First-principles data

As3In5PSb(010) slab (Imm2, orthorhombic), d_slab = 8.7 Å
functional: PET-OMat-S (machine-learned potential)
surface energy: 0.42 J/m²

La2IrPd (Fm-3m), Fe substituting for Ir, 1 in 8
functional: HISS
remark: doubtful: the run may have ended in a false, metastable or unconverged electronic or spin state
density of states within about 0.4 eV of the Fermi level: 0.494 states/eV per atom
spin polarisation near the Fermi level: -9.27 %
net spin moment of the cell: 1.059 μB
largest spin moment on one atom: 2.609 μB

Cr2O6SnZn (R3, rhombohedral), neutral O vacancy (site 1 of 2), 40-atom supercell, elemental reference states
functional: DFT-PBEsol
defect formation energy: 3.81 eV

CoCuO3(11-20) slab (R-3, rhombohedral), d_slab = 9.7 Å
functional: DFT-PBEsol
remark: doubtful
calculated band gap: 0.00 eV